{"compound": "bare Ru(0001) slab", "system": "RuO4 adsorbed on a full inhibitor layer of (dimethylamino)dimethyl(octyl)silane (bound by SiMe2(nOct)(NMe2) → SiC12H28N* + ½ H2; 1.9 per nm²), less one molecule per cell,, surface cell area 1.57 nm²", "method": "transition-state theory on rev-vdW-DF2//r2SCAN+rVV10", "remark": "not checked against measurements; the reference layer relaxed to a lower form; with estimated vibrations", "Arrhenius desorption activation energy of the intact molecule at 250 °C [eV]": 3.63, "base-10 logarithm of the rate constant for desorption of the intact molecule in s⁻¹ at 150 °C": -25.5, "base-10 logarithm of the rate constant for desorption of the intact molecule in s⁻¹ at 250 °C": -17.2, "base-10 logarithm of the rate constant for desorption of the intact molecule in s⁻¹ at 350 °C": -11.6}
{"compound": "bare W(110) slab", "system": "bis(acetylacetonato)dioxomolybdenum adsorbed on a full inhibitor layer of aniline (bound by aniline → C6H6N* + ½ H2; 2.7 per nm²), surface cell area 1.48 nm²", "method": "transition-state theory on r2SCAN+rVV10", "remark": "not checked against measurements; with estimated vibrations", "Arrhenius desorption activation energy of the intact molecule at 250 °C [eV]": 3.26, "lg(A/s⁻¹) for desorption of the undissociated molecule, T = 250 °C": 22.9, "base-10 logarithm of the rate constant for desorption of the intact molecule in s⁻¹ at 150 °C": -16.0, "base-10 logarithm of the rate constant for desorption of the intact molecule in s⁻¹ at 250 °C": -8.5, "base-10 logarithm of the rate constant for desorption of the intact molecule in s⁻¹ at 350 °C": -3.5}
{"compound": "OH-terminated amorphous HfO₂ (6.7 OH nm⁻²)", "system": "HfCl4 adsorbed on a full inhibitor layer of trichloro(propyl)silane (bound by Si(nPr)Cl3 + H* → SiC3H7Cl2* + HCl; 2.5 per nm²), less one molecule per cell,, surface cell area 1.19 nm²", "method": "transition-state theory on rev-vdW-DF2//r2SCAN+rVV10", "remark": "not checked against measurements; one patch of a glass that a learned potential made; with estimated vibrations", "Arrhenius desorption activation energy of the intact molecule at 250 °C [eV]": 1.49, "base-10 logarithm of the rate constant for desorption of the intact molecule in s⁻¹ at 150 °C": 0.6, "base-10 logarithm of the rate constant for desorption of the intact molecule in s⁻¹ at 250 °C": 4.0, "base-10 logarithm of the rate constant for desorption of the intact molecule in s⁻¹ at 350 °C": 6.3}
{"compound": "OH-terminated amorphous SiO₂ (4.1 OH nm⁻²)", "system": "H2O adsorbed on a full inhibitor layer of CF3COOH (bound by CF3COOH + OH* → C2O2F3* + H2O; 3.4 per nm²), surface cell area 1.45 nm²", "method": "transition-state theory on ωB97M-V//r2SCAN+rVV10", "remark": "r2SCAN+rVV10 missed its lab check on layers' densities and losses; one patch of a glass that a learned potential made; the slab has a lower form", "Arrhenius desorption activation energy of the intact molecule at 250 °C [eV]": 0.43, "base-10 logarithm of the rate constant for desorption of the intact molecule in s⁻¹ at 150 °C": 10.8, "base-10 logarithm of the rate constant for desorption of the intact molecule in s⁻¹ at 250 °C": 11.8, "base-10 logarithm of the rate constant for desorption of the intact molecule in s⁻¹ at 350 °C": 12.4, "base-10 logarithm of the rate constant for desorption of the intact molecule in s⁻¹ at 450 °C": 12.9}
{"compound": "TiN(111) surface with 1 ML of NH at the lattice positions of the next N layer", "system": "tetrakis(tert-butoxo)hafnium adsorbed, surface cell area 1.47 nm²", "method": "transition-state theory on optB88-vdW//r2SCAN+rVV10", "remark": "not checked against measurements", "Arrhenius desorption activation energy of the intact molecule at 250 °C [eV]": 1.18, "base-10 logarithm of the rate constant for desorption of the intact molecule in s⁻¹ at 150 °C": 5.8, "base-10 logarithm of the rate constant for desorption of the intact molecule in s⁻¹ at 250 °C": 8.5, "base-10 logarithm of the rate constant for desorption of the intact molecule in s⁻¹ at 350 °C": 10.3, "base-10 logarithm of the rate constant for desorption of the intact molecule in s⁻¹ at 450 °C": 11.6}
{"compound": "bare WC(0001), ending in W", "system": "MoCl5 adsorbed on a full inhibitor layer of (dimethylamino)trimethylsilane (bound by SiMe3(NMe2) → SiC4H12N* + CH3*; 1.1 per nm²), 0.88 nm² cell", "method": "transition-state theory on rev-vdW-DF2//r2SCAN+rVV10", "remark": "not checked against measurements; with estimated vibrations", "Arrhenius desorption activation energy of the intact molecule at 400 °C [eV]": 3.46, "base-10 logarithm of the rate constant for desorption of the intact molecule in s⁻¹ at 250 °C": -14.3, "base-10 logarithm of the rate constant for desorption of the intact molecule in s⁻¹ at 400 °C": -6.8, "base-10 logarithm of the rate constant for desorption of the intact molecule in s⁻¹ at 550 °C": -2.1}
{"compound": "amorphous Si₃N₄, surface groups: 4.3 NH₂/nm² + 4.3 NH/nm²", "system": "bis(1-dimethylamino-2-propoxo)nickel adsorbed, surface cell area 2.33 nm²", "method": "transition-state theory on rev-vdW-DF2//r2SCAN+rVV10", "remark": "not checked against measurements; a lower, reacted state exists; one patch of a glass that a learned potential made; the slab has a lower form", "Arrhenius desorption activation energy of the intact molecule at 250 °C [eV]": 0.94, "base-10 logarithm of the rate constant for desorption of the intact molecule in s⁻¹ at 150 °C": 7.5, "base-10 logarithm of the rate constant for desorption of the intact molecule in s⁻¹ at 250 °C": 9.7, "base-10 logarithm of the rate constant for desorption of the intact molecule in s⁻¹ at 350 °C": 11.1, "base-10 logarithm of the rate constant for desorption of the intact molecule in s⁻¹ at 450 °C": 12.1}
{"compound": "a-MoO₃ surface (4.1 OH nm⁻²) representing the native oxide of molybdenum", "system": "HfCl4 adsorbed on a full inhibitor layer of pyridine (bound by pyridine → C5H4N* + H*; 2.0 per nm²), surface cell area 1.46 nm²", "method": "transition-state theory on HSE06-D3(BJ)//r2SCAN+rVV10", "remark": "not checked against measurements; its electronic state is in doubt; one patch of a glass that a learned potential made; with estimated vibrations", "Arrhenius desorption activation energy of the intact molecule at 250 °C [eV]": 2.21, "base-10 logarithm of the rate constant for desorption of the intact molecule in s⁻¹ at 150 °C": -8.5, "base-10 logarithm of the rate constant for desorption of the intact molecule in s⁻¹ at 250 °C": -3.5, "base-10 logarithm of the rate constant for desorption of the intact molecule in s⁻¹ at 350 °C": -0.1}
{"compound": "bare Rh(111) slab", "system": "HfCl4 adsorbed on a full inhibitor layer of aniline (bound by aniline → C6H6N* + ½ H2; 3.0 per nm²), surface cell area 0.99 nm²", "method": "transition-state theory on optB88-vdW//r2SCAN+rVV10", "remark": "not checked against measurements; its electronic state is in doubt; r2SCAN+rVV10's magnetism here may be an artefact; with estimated vibrations", "Arrhenius desorption activation energy of the intact molecule at 250 °C [eV]": 1.18, "base-10 logarithm of the rate constant for desorption of the intact molecule in s⁻¹ at 150 °C": 3.4, "base-10 logarithm of the rate constant for desorption of the intact molecule in s⁻¹ at 250 °C": 6.1, "base-10 logarithm of the rate constant for desorption of the intact molecule in s⁻¹ at 350 °C": 7.9}
{"compound": "bare cubic-phase TaN(100) with a distortion", "system": "pentakis(dimethylamido)tantalum adsorbed, surface cell area 1.54 nm²", "method": "transition-state theory on optB88-vdW//r2SCAN+rVV10", "remark": "not checked against measurements; its electronic state is in doubt; the adsorbed molecule has a nearly broken bond; the ideal slab's distortion is peculiar to this cell", "Arrhenius desorption activation energy of the intact molecule at 250 °C [eV]": 2.37, "base-10 logarithm of the rate constant for desorption of the intact molecule in s⁻¹ at 150 °C": -6.0, "base-10 logarithm of the rate constant for desorption of the intact molecule in s⁻¹ at 250 °C": -0.6, "base-10 logarithm of the rate constant for desorption of the intact molecule in s⁻¹ at 350 °C": 3.0, "base-10 logarithm of the rate constant for desorption of the intact molecule in s⁻¹ at 450 °C": 5.7}
{"compound": "bare Ta(110) slab", "system": "tetrakis(dimethylamido)hafnium adsorbed, surface cell area 1.23 nm²", "method": "transition-state theory on optB88-vdW//r2SCAN+rVV10", "remark": "not checked against measurements", "Arrhenius desorption activation energy of the intact molecule at 250 °C [eV]": 2.87, "base-10 logarithm of the rate constant for desorption of the intact molecule in s⁻¹ at 150 °C": -11.8, "base-10 logarithm of the rate constant for desorption of the intact molecule in s⁻¹ at 250 °C": -5.2, "base-10 logarithm of the rate constant for desorption of the intact molecule in s⁻¹ at 350 °C": -0.8, "base-10 logarithm of the rate constant for desorption of the intact molecule in s⁻¹ at 450 °C": 2.4}
{"compound": "Co native oxide surface model: wurtzite CoO(0001), 5.7 OH/nm², all bridging", "system": "bis(ethylbenzene)molybdenum adsorbed, surface cell area 1.40 nm²", "method": "transition-state theory on r2SCAN+rVV10", "remark": "not checked against measurements", "Arrhenius desorption activation energy of the intact molecule at 250 °C [eV]": 1.01, "lg(A/s⁻¹) for desorption of the undissociated molecule, T = 250 °C": 18.3, "base-10 logarithm of the rate constant for desorption of the intact molecule in s⁻¹ at 150 °C": 6.3, "base-10 logarithm of the rate constant for desorption of the intact molecule in s⁻¹ at 250 °C": 8.6, "base-10 logarithm of the rate constant for desorption of the intact molecule in s⁻¹ at 350 °C": 10.1, "base-10 logarithm of the rate constant for desorption of the intact molecule in s⁻¹ at 450 °C": 11.2}
{"compound": "clean C54-TiSi₂(001)", "system": "H2 adsorbed on a full inhibitor layer of acetic acid (bound by AcOH → C2H3O2* + H*; 3.2 per nm²), surface cell area 1.57 nm²", "method": "transition-state theory on rev-vdW-DF2//r2SCAN+rVV10", "remark": "r2SCAN+rVV10 missed its lab check on layers' densities and losses; the slab has a lower form", "Arrhenius desorption activation energy of the intact molecule at 250 °C [eV]": 0.01, "base-10 logarithm of the rate constant for desorption of the intact molecule in s⁻¹ at 150 °C": 12.8, "base-10 logarithm of the rate constant for desorption of the intact molecule in s⁻¹ at 250 °C": 12.9, "base-10 logarithm of the rate constant for desorption of the intact molecule in s⁻¹ at 350 °C": 12.9, "base-10 logarithm of the rate constant for desorption of the intact molecule in s⁻¹ at 450 °C": 12.8}
{"compound": "bare Pt(111) slab", "system": "MoO2Cl2 adsorbed on a full inhibitor layer of pyridine (bound by pyridine → C5H4N* + ½ H2; 4.2 per nm²), surface cell area 1.67 nm²", "method": "transition-state theory on rev-vdW-DF2//r2SCAN+rVV10", "remark": "not checked against measurements; the adsorbed precursor is ionized, so this holds only at about one per cell; with estimated vibrations", "Arrhenius desorption activation energy of the intact molecule at 400 °C [eV]": 0.69, "base-10 logarithm of the rate constant for desorption of the intact molecule in s⁻¹ at 250 °C": 9.8, "base-10 logarithm of the rate constant for desorption of the intact molecule in s⁻¹ at 400 °C": 11.3, "base-10 logarithm of the rate constant for desorption of the intact molecule in s⁻¹ at 550 °C": 12.2}
{"compound": "disordered RuO₂ on Ru(0001) with an OH density of 3.8 nm⁻² (ruthenium native-oxide model)", "system": "bis(ethylcyclopentadienyl)ruthenium adsorbed on a full inhibitor layer of acetic acid (bound by AcOH + OH* → C2H3O2* + H2O; 3.8 per nm²), less one molecule per cell,, surface cell area 1.57 nm²", "method": "transition-state theory on rev-vdW-DF2//r2SCAN+rVV10", "remark": "not checked against measurements; a better pose may have been missed; its electronic state is in doubt; one patch of a glass that a learned potential made; the reference layer relaxed to a lower form; with estimated vibrations", "Arrhenius desorption activation energy of the intact molecule at 250 °C [eV]": 0.66, "base-10 logarithm of the rate constant for desorption of the intact molecule in s⁻¹ at 150 °C": 10.3, "base-10 logarithm of the rate constant for desorption of the intact molecule in s⁻¹ at 250 °C": 11.9, "base-10 logarithm of the rate constant for desorption of the intact molecule in s⁻¹ at 350 °C": 12.9}
{"compound": "bare NiSi(010), in the setting Pnma, whose b is the shortest axis", "system": "bis(ethylcyclopentadienyl)ruthenium adsorbed on a full inhibitor layer of aniline (bound by aniline → C6H6N* + H*; 2.7 per nm²), less one molecule per cell,, 1.13 nm² cell", "method": "transition-state theory on optB88-vdW//r2SCAN+rVV10", "remark": "not checked against measurements; crowded by its periodic images; the slab has a lower form; with estimated vibrations", "Arrhenius desorption activation energy of the intact molecule at 250 °C [eV]": 1.38, "base-10 logarithm of the rate constant for desorption of the intact molecule in s⁻¹ at 150 °C": 1.8, "base-10 logarithm of the rate constant for desorption of the intact molecule in s⁻¹ at 250 °C": 4.9, "base-10 logarithm of the rate constant for desorption of the intact molecule in s⁻¹ at 350 °C": 7.1}